DFT results

At the HSE06 hybrid DFT level, LaIrO$_4$ in P2$_1$/c shows a sizes of the largest moments within atomic spheres (Ir) of 0.85 μB and a sizes of the largest moments within atomic spheres (O) of 0.32 μB.
According to r2SCAN meta-GGA, Cu$_2$SnSe$_2$S in Cmc2$_1$ has a mean Bader charge (Cu) of 0.46 e, a mean Bader charge (Sn) of 1.30 e, a mean Bader charge (Se) of -0.67 e and a mean Bader charge (S) of -0.87 e.